First-principles data

Compound; Case; Functional; Remark; Bilayer energy minus that of the AcBbA BcCaB stacking order [meV per unit cell]; Interlayer spacing d (between the facing atomic planes) [Å]
bilayer of α-In2Se3-type In2S3 (fourfold side down) on α-In2Se3-type In2S3 (fourfold side up) in AcBbA AbBcA stacking; anion sites in capitals, lowest plane first, at a biaxial strain of +2%; r2SCAN+rVV10; "not checked against measurements; a layer's own planes slip at some shifts, so it may keep its form only by symmetry"; 100.48; 3.824